Crystal & Space group & Method & Atomic volume [Å^3/atom] \\
\hline
La2(SeO3)2(SeO4) & C2/c & r²SCAN & 14.9 \\
SnIn2BaTe4 & #114 & r2SCAN+rVV10 & 33.8 \\